DFT results

HgZnS2 [Cm], electrons / HSE06 with spin–orbit coupling / S at carrier concentration 1e+18 cm⁻³ and T = 300 K -249 uV/K / S at carrier concentration 1e+19 cm⁻³ and T = 300 K -92 uV/K / S at carrier concentration 1e+20 cm⁻³ and T = 300 K -25 uV/K